First-principles data

HSE06 + spin-orbit coupling run on ordered ZrSe₀.₅S₁.₅ [No. 31], free carriers (electrons) finished: Seebeck coefficient at 900 K (doping 1e+18 per cm³) = -768 μV/K, Seebeck coefficient at 900 K (doping 1e+19 per cm³) = -572 μV/K, Seebeck coefficient at 900 K (doping 1e+20 per cm³) = -374 μV/K, Seebeck coefficient at 900 K (doping 1e+21 per cm³) = -184 μV/K
r2SCAN + spin-orbit coupling run on SrBPO₅ [No. 152], free carriers (electrons) finished: Seebeck coefficient at 900 K (doping 1e+18 per cm³) = -546 μV/K, Seebeck coefficient at 900 K (doping 1e+19 per cm³) = -349 μV/K, Seebeck coefficient at 900 K (doping 1e+20 per cm³) = -165 μV/K
HSE06 + spin-orbit coupling run on AlSr₃HO₄ [No. 140], hole-type charge carriers finished: Seebeck coefficient at 900 K (doping 1e+18 per cm³) = 752 μV/K, Seebeck coefficient at 900 K (doping 1e+19 per cm³) = 555 μV/K, Seebeck coefficient at 900 K (doping 1e+20 per cm³) = 360 μV/K, Seebeck coefficient at 900 K (doping 1e+21 per cm³) = 186 μV/K
HSE06 + spin-orbit coupling run on PbBPO₅ [No. 152], free carriers (electrons) finished: Seebeck coefficient at 900 K (doping 1e+18 per cm³) = -753 μV/K, Seebeck coefficient at 900 K (doping 1e+19 per cm³) = -555 μV/K, Seebeck coefficient at 900 K (doping 1e+20 per cm³) = -357 μV/K, Seebeck coefficient at 900 K (doping 1e+21 per cm³) = -164 μV/K